With DFT (r2SCAN), we obtain for an In atom (with a share of the trapped electrons; neighbours O at 2.07, 2.26 and 2.28 Å; nearest metal In at 2.93 Å; 2.61 Å from the defect) at interstitial H (charge -1; as a hydroxyl; nearest metals In at 2.6 Å, In at 2.6 Å, In at 2.7 Å, Zn at 2.9 Å and In at 2.9 Å) in amorphous In-Zn oxide (In:Zn = 5:1) (remark: a learned potential made the glass; it may ionize in a larger cell; metals trap two of the electrons, and in HSE06 such forms are almost never as stable as charge +1; includes a lasting rearrangement of the glass) an excess s-electron population in the atomic sphere over that of the same atom in the absence of the defect of 0.23.